Formula  Symmetry  Theory  Result
RuKCsF6  Cm  DFT (r2SCAN)  hole mass (along b) 8.6 m_e
SnThCs2Te4  P2/m  r2SCAN+rVV10  hole mass (at 4° from a) 0.29 m_e; hole mass (along b) 1.1 m_e; hole mass (at 4° from the normal to the ab plane) 2.4 m_e
tavorite-type LiCrPO4F  -  r2SCAN+U  hole mass (at 8° from b) 1.6 m_e; hole mass (at 18° from [111]) 4.6 m_e
PoCl3F  C2/m  r2SCAN+rVV10  hole mass (along b) 2.0 m_e; hole mass (along a) 5.0 m_e
KPbFe2Cl8  P1  r2SCAN+U+rVV10  hole mass (along a) 21 m_e
U2Lu3O10  C2/m  r2SCAN+U  hole mass (at 3° from the normal to the ab plane) 4.5 m_e; hole mass (along b) 8.1 m_e
Al2O3  P-31c  DFT (r2SCAN)  hole mass (in the ab plane) 3.0 m_e; hole mass (along c) 2.8 m_e
Sr3P2O2S6  P-3m1  DFT (r2SCAN)  hole mass (in the ab plane) 0.54 m_e; hole mass (along c) 11 m_e
VK4Cl6  P4/mnc  r2SCAN+U+rVV10  hole mass (along c) 34 m_e
AuPbO2  P-1  DFT (r2SCAN)  hole mass (at 23° from [1−10]) 0.45 m_e; hole mass (at 17° from [10−1]) 0.87 m_e; hole mass (at 25° from [110]) 2.4 m_e
CoInTiS3  P21/m  DFT (r2SCAN)  hole mass (at 2° from the normal to the bc plane) 1.7 m_e; hole mass (along b) 2.3 m_e; hole mass (at 2° from c) 7.5 m_e
NbYO4  P2/c  DFT (r2SCAN)  hole mass (at 14° from [10−1]) 1.3 m_e; hole mass (at 17° from [101]) 3.1 m_e; hole mass (along b) 3.5 m_e
Fe2CaSi4O12  C2  r2SCAN+U  hole mass (along b) 3.9 m_e; hole mass (at 4° from [10−1]) 4.6 m_e; hole mass (at 28° from the normal to the ab plane) 12 m_e
Ba3Ta2Se8  P2  r2SCAN+rVV10  hole mass (along b) 0.57 m_e; hole mass (at 11° from a) 0.79 m_e; hole mass (at 11° from the normal to the ab plane) 2.1 m_e
TaCrCa2O6  I4/m  r2SCAN+U  hole mass (in the ab plane) 3.6 m_e
BiNd2Rb3Se6  C2/m  r2SCAN+rVV10  hole mass (along b) 1.2 m_e; hole mass (at 4° from a) 1.3 m_e; hole mass (at 4° from the normal to the ab plane) 10 m_e